NiIr in P4/mmm; PBEsol; near-Fermi-level density of states (DOS, window half-width ≈ 0.4 eV) 1.331 states/eV per atom; directionally averaged bare plasma frequency 7.265 eV; in-plane Drude plasma frequency 7.505 eV; ħω_p,c 6.760 eV; orientation-averaged ρλ product 4.863 10⁻¹⁶ Ω m²; basal-plane ρλ 4.681 10⁻¹⁶ Ω m²
GeSi9 in R3m, P substituting for Ge, 1 in 4; PBEsol; computed widest band gap in the vicinity of the Fermi level 0.390 eV; computed occupied-unoccupied gap 0.000 eV
Al<sub>2</sub>TeSe in R3m; PBE+D3(BJ); computed widest band gap in the vicinity of the Fermi level 0.981 eV; computed occupied-unoccupied gap 0.981 eV
VS2 in P-3m1, sheet, 3 layers; PBE; near-Fermi-level density of states (DOS, window half-width ≈ 0.2 eV) 0.694 states/eV per atom